Ca2PtGe3 (space group Cm) by r2SCAN meta-GGA → reflectivity (450 nm) 53 %, reflectivity (550 nm) 53 %, reflectivity (633 nm) 50 %, reflectivity (650 nm) 49 %
TaNb2Zn (space group P4/mmm, No. 123) by r2SCAN meta-GGA → reflectivity (450 nm) 56 %, reflectivity (550 nm) 59 %, reflectivity (633 nm) 59 %, reflectivity (650 nm) 60 %
Pd8Te (space group I4/mmm) by r2SCAN meta-GGA → reflectivity (450 nm) 59 %, reflectivity (550 nm) 67 %, reflectivity (633 nm) 70 %, reflectivity (650 nm) 71 %
Ba2SrCa (space group Pmmm, No. 47) by r2SCAN meta-GGA → reflectivity (450 nm) 50 %, reflectivity (550 nm) 56 %, reflectivity (633 nm) 58 %, reflectivity (650 nm) 59 %
CaScIn4O8 (space group R3m) by r2SCAN meta-GGA → reflectivity (450 nm) 9 %, reflectivity (550 nm) 8 %, reflectivity (633 nm) 4 %, reflectivity (650 nm) 4 %
AuInGa (space group F-43m) by r2SCAN meta-GGA → reflectivity (450 nm) 80 %, reflectivity (550 nm) 70 %, reflectivity (633 nm) 61 %, reflectivity (650 nm) 59 %
PdPt2Al2 (space group P4/mbm, No. 127) by r2SCAN meta-GGA → reflectivity (450 nm) 48 %, reflectivity (550 nm) 48 %, reflectivity (633 nm) 59 %, reflectivity (650 nm) 60 %
Pd4SnSe8 (space group F-43m, No. 216) by r2SCAN meta-GGA → reflectivity (450 nm) 40 %, reflectivity (550 nm) 49 %, reflectivity (633 nm) 41 %, reflectivity (650 nm) 40 %